DFT-PBEsol gives Zr substituting for Mg in wurtzite MgSe (space group P63mc) (1 in 36) (remark: doubtful: the moment doesn't fit the electron count, so bands are partly filled on this k-mesh) a net spin magnetic moment per cell of 1.75 Bohr magnetons and a maximum site-projected spin moment of 0.946 Bohr magnetons.
r²SCAN+rVV10 gives Ga at the Sn position (next to 3 S and 3 Te) in trigonal Pb4 S3 Sn2 Te3 (space group P3m1, no. 156) (substitution level 1/6) (remark: doubtful: the moment doesn't fit the electron count, so bands are partly filled on this k-mesh) a net spin magnetic moment per cell of 0.555 Bohr magnetons and a maximum site-projected spin moment of 0.057 Bohr magnetons.
HSE12 predicts that Sn at the As position (site 4 of 4) in orthorhombic Al2 As4 In3 P1 (space group Imm2, no. 44) (substitution level 1/20) (remark: doubtful) has a net spin magnetic moment per cell of 1 Bohr magnetons.
DFT-PBEsol predicts that Cr at the Mo position in tetragonal niobium molybdenum silicide (Nb2MoSi2) (space group P4/mbm, no. 127) (substitution level 1/6) (remark: doubtful) has a net spin magnetic moment per cell of 1.136 Bohr magnetons.
HISS predicts that Ru at the Zn position in kesterite copper zinc germanium sulfide (substitution level 1/4) has a net spin magnetic moment per cell of 2 Bohr magnetons and a maximum site-projected spin moment of 1.512 Bohr magnetons.
B3LYP gives Ge at the Al position (next to 1 As and 3 P) in trigonal Al1 As2 In2 P1 (space group P3m1, no. 156) (substitution level 1/8) (remark: doubtful) a net spin magnetic moment per cell of 0.000 Bohr magnetons and a maximum site-projected spin moment of 0.000 Bohr magnetons.
WC gives S at the O position (next to 3 Ni) in monoclinic nickel zinc oxide (Ni3Zn2O8) (space group C2/m, no. 12) (12.5% S-doped) (remark: doubtful: the moment doesn't fit the electron count, so bands are partly filled on this k-mesh) a net spin magnetic moment per cell of 0.906 Bohr magnetons and a maximum site-projected spin moment of 0.489 Bohr magnetons.
r²SCAN+rVV10 predicts that a neutral Ca monovacancy in monoclinic Ca2 Cr1 O7 P1 (space group Cm, no. 8) (33 atoms per supercell) has a net spin magnetic moment per cell of 1 Bohr magnetons and a maximum site-projected spin moment of 0.672 Bohr magnetons.
vdW-DF-cx gives In substituting for Zn (site 2 of 2) in ScZn2BiO6 (space group R3) (1 in 8) (remark: doubtful) a net spin magnetic moment per cell of 0.000 Bohr magnetons and a maximum site-projected spin moment of 0.000 Bohr magnetons.
OFR2 predicts that a neutral Y monovacancy in trigonal indium yttrium aluminum nitride (InYAl2N4) (space group P3m1, no. 156) (32-atom supercell, +3% in-plane biaxial strain, (0001)-oriented in the ordered crystal's frame) (remark: doubtful) has a net spin magnetic moment per cell of 3 Bohr magnetons.
r²SCAN+rVV10 gives Ag substituting for Zn (site 2 of 2) in MgZn4O5 (space group Immm) (1 in 20) a net spin magnetic moment per cell of 1 Bohr magnetons and a maximum site-projected spin moment of 0.414 Bohr magnetons.
DFT-PBEsol predicts that a neutral O interstitial in MgMnCo3O8 (space group C2) (26-atom cell) has a net spin magnetic moment per cell of 8 Bohr magnetons and a maximum site-projected spin moment of 2.656 Bohr magnetons.
DFT (r2SCAN) gives a neutral As monovacancy (site 8 of 8) in rhombohedral gallium aluminum arsenide (GaAl3As4) (space group R3m, no. 160) (48 atoms per supercell) a net spin magnetic moment per cell of 1 Bohr magnetons and a maximum site-projected spin moment of 0.142 Bohr magnetons.
hybrid DFT (HSE06) predicts that a neutral native Na interstitial in rhombohedral sodium gadolinium sulfide (NaGdS2) (space group R-3m, no. 166) (28 atoms per supercell) has a net spin magnetic moment per cell of 50 Bohr magnetons and a maximum site-projected spin moment of 6.921 Bohr magnetons.
AM05 gives Cl substituting for O in antiperovskite Ba3SnO (space group Pm-3m) (1 in 8) (remark: doubtful) a net spin magnetic moment per cell of 0.003 Bohr magnetons and a maximum site-projected spin moment of 0.000 Bohr magnetons.
DFT (r2SCAN) predicts that Pb at the Ga position (next to 4 P) in rhombohedral Al4 As1 Ga3 P6 (space group R3m, no. 160) (substitution level 1/9) (remark: doubtful) has a net spin magnetic moment per cell of 0.250 Bohr magnetons and a maximum site-projected spin moment of 0.032 Bohr magnetons.
DFT (LDA) predicts that Y at the Zr position in triclinic O8 P2 Sr1 Zr1 (space group P-1, no. 2) (substitution level 1/4) has a net spin magnetic moment per cell of 0.995 Bohr magnetons and a maximum site-projected spin moment of 0.277 Bohr magnetons.
r²SCAN+rVV10 gives Zr at the Ca position in tetragonal calcium manganese palladium arsenide (Ca2MnPd3As4) (space group P-4m2, no. 115) (substitution level 1/8) (remark: doubtful) a net spin magnetic moment per cell of 16.3 Bohr magnetons.
DFT (r2SCAN) gives Ce substituting for Ba in cubic BaSnO3 (space group Pm-3m) (1 in 8) (remark: doubtful) a net spin magnetic moment per cell of 1.452 Bohr magnetons and a maximum site-projected spin moment of 1.057 Bohr magnetons.
DFT (r2SCAN) predicts that Cd at the Li position in rhombohedral Li1 N1 Se1 Th1 (space group R-3m, no. 166) (substitution level 1/8) (remark: doubtful) has a net spin magnetic moment per cell of 0.336 Bohr magnetons and a maximum site-projected spin moment of 0.027 Bohr magnetons.
DFT-PBEsol gives a neutral Co-on-Ir antisite in TaIrCoAl (space group R3m) (32-atom cell) a net spin magnetic moment per cell of 0.001 Bohr magnetons and a maximum site-projected spin moment of 1.321 Bohr magnetons.
DFT (r2SCAN) gives B at the O position (site 1 of 2) in rhombohedral calcium nickel oxide (CaNi4O8) (space group R-3m, no. 166) (substitution level 1/16) a net spin magnetic moment per cell of 9 Bohr magnetons and a maximum site-projected spin moment of 1.659 Bohr magnetons.
DFT (r2SCAN) predicts that a neutral native Br interstitial in vacancy-ordered double perovskite rubidium hexabromotitanate(IV) (36 atoms per supercell) (remark: doubtful) has a net spin magnetic moment per cell of 0.000 Bohr magnetons and a maximum site-projected spin moment of 0.000 Bohr magnetons.
DFT-PBEsol gives Y at the W position (6-fold site) in triclinic La2W2O9 (substitution level 1/4) a net spin magnetic moment per cell of 3 Bohr magnetons and a maximum site-projected spin moment of 0.542 Bohr magnetons.
optB86b-vdW gives a neutral In-on-Sb antisite (site 1 of 3) in In3Al4As4Sb3 (space group Cm) (42-atom cell) (remark: doubtful: the moment doesn't fit the electron count, so bands are partly filled on this k-mesh) a net spin magnetic moment per cell of 1.11 Bohr magnetons and a maximum site-projected spin moment of 0.140 Bohr magnetons.
DFT (LDA) predicts that a neutral Ta vacancy in Ba2Ta2O7 (space group C2/m) (33-atom cell) has a net spin magnetic moment per cell of 1 Bohr magnetons and a maximum site-projected spin moment of 0.355 Bohr magnetons.
optB88-vdW gives Pb at the P position in a sheet of Al1 Li1 P2 S6 (substitution level 1/8) a net spin magnetic moment per cell of 0.994 Bohr magnetons and a maximum site-projected spin moment of 0.208 Bohr magnetons.
optB88-vdW gives a neutral S-on-Cl antisite in AlSCl (space group P21/m) (48-atom cell) a net spin magnetic moment per cell of 1 Bohr magnetons and a maximum site-projected spin moment of 0.789 Bohr magnetons.
TASK gives a neutral H interstitial defect in rhombohedral potassium gadolinium telluride (KGdTe2) (space group R-3m, no. 166) (28 atoms per supercell) (remark: doubtful: the run may have ended in a false, metastable or unconverged electronic or spin state) a net spin magnetic moment per cell of 50 Bohr magnetons.
DFT-PBEsol predicts that vanadium at the Nb position in 1T-niobium diselenide (substitution level 1/9) (remark: doubtful) has a net spin magnetic moment per cell of 1.745 Bohr magnetons.
DFT-PBEsol gives Li substituting for In in thortveitite-type In2Ge2O7 (space group C2/m) (1 in 6) a net spin magnetic moment per cell of 2 Bohr magnetons and a maximum site-projected spin moment of 0.324 Bohr magnetons.
DFT-PBEsol gives Cl at the Te position in trigonal Li1 Lu1 S1 Te1 (space group P3m1, no. 156) (substitution level 1/9) (remark: doubtful) a net spin magnetic moment per cell of 0.001 Bohr magnetons and a maximum site-projected spin moment of 0.000 Bohr magnetons.